Computed values

With WC, we obtain for Mn2Al (space group I4/mmm) (remark: doubtful: it includes the strain energy of another functional's geometry) an enthalpy of formation of -0.29 eV/atom. With r²SCAN, we obtain for Hg6S4SeTe (space group Cm) an enthalpy of formation of -0.21 eV/atom. With SCAN+rVV10, we obtain for AlGaO3 (space group C2/c) (remark: doubtful: it includes the strain energy of another functional's geometry) an enthalpy of formation of -2.80 eV/atom. With MS0, we obtain for Zr2TiHfS8 (space group P-3m1) (remark: doubtful: it includes the strain energy of another functional's geometry) an enthalpy of formation of -1.59 eV/atom.